* monoclinic Ag₂PO₃F [C2/c]: r2SCAN electrons per atom (filled shells, Ag 4d) 9.9, band centre from the valence band top (filled shells, Ag 4d) -1.72 eV, electrons per atom (filled shells, P 3p) 1.1, band centre from the valence band top (filled shells, P 3p) -6.31 eV, electrons per atom (filled shells, O 2p) 5.0, band centre from the valence band top (filled shells, O 2p) -4.03 eV